First-principles data

CoMnSb₆ (No. 12) | r2SCAN meta-GGA (remark: doubtful: it includes the strain energy of another functional's geometry) | formation energy per atom: -0.1 eV atom⁻¹